Computed values

Fe3Pd (Fm-3m) / DFT (PBE) / magnetic moment: 2.19 Bohr magnetons per atom